[r2SCAN+rVV10] amorphous SiO₂ surface bearing 4.1 OH groups per nm², H2O adsorbed on a full inhibitor layer of acetic acid (bound by AcOH + OH* → C2H3O2* + H2O; 3.4 per nm²), 1.45 nm² surface unit cell (remark: one patch of a glass that a learned potential made; the slab has a lower form): d(O_ads–H_surf), shortest = 1.66 Å, d(H_ads–O_surf), shortest = 2.01 Å, net Bader charge on the adsorbed molecule = 0.02 e
[r2SCAN+rVV10] amorphous Al₂O₃ surface bearing 7.2 OH groups per nm², MoO2Cl2 adsorbed on a full inhibitor layer of methanethiol (bound by MeSH + OH* → CH3S* + H2O; 4.5 per nm²), 1.11 nm² surface unit cell (remark: one patch of a glass that a learned potential made; the slab has a lower form): d(O_ads–H_surf), shortest = 1.64 Å, shortest distance from the molecule's Mo to an inhibitor's S = 2.57 Å, vertical distance of the precursor's Mo above the undisturbed layer's highest heavy atom = 0.0 Å, net Bader charge on the adsorbed molecule = -0.28 e
[r2SCAN+rVV10] a-Si₃N₄ with 4.3 NH₂/nm² and 4.3 NH/nm², RuO4 adsorbed on a full inhibitor layer of butylamine (bound by BuNH2 → C4H11N*; 1.7 per nm²), less one molecule per cell,, 1.16 nm² surface unit cell (remark: a better pose may have been missed; one patch of a glass that a learned potential made; the adsorbed precursor is ionized, so this holds only at about one per cell; the slab has a lower form): d(O_ads–H_surf), shortest = 2.02 Å, vertical distance of the precursor's Ru above the undisturbed layer's highest heavy atom = -1.9 Å, net Bader charge on the adsorbed molecule = -0.43 e
[r2SCAN+rVV10] amorphous WO3 with 4.1 OH per nm² (a model of tungsten's native oxide), butylphosphonic acid adsorbed, 1.46 nm² cell (remark: one patch of a glass that a learned potential made): d(O_ads–H_surf), shortest = 1.35 Å, d(H_ads–O_surf), shortest = 1.68 Å, d(P_ads–H_surf), shortest = 2.57 Å, Δd_max(O–H)/d0 upon adsorption = 3 %, net Bader charge on the adsorbed molecule = 0.07 e
[r2SCAN+rVV10] amorphous Ta₂O₅ surface bearing 4.7 OH groups per nm², tricarbonyl(trimethylenemethane)ruthenium adsorbed, 1.27 nm² surface unit cell (remark: one patch of a glass that a learned potential made; the slab has a lower form): d(O_ads–H_surf), shortest = 2.14 Å, net Bader charge on the adsorbed molecule = 0.00 e
[r2SCAN+rVV10] native oxide of molybdenum, modeled as amorphous MoO₃ with 4.1 OH per nm², butanal adsorbed, 1.46 nm² surface unit cell (remark: one patch of a glass that a learned potential made): d(O_ads–H_surf), shortest = 1.70 Å, net Bader charge on the adsorbed molecule = 0.08 e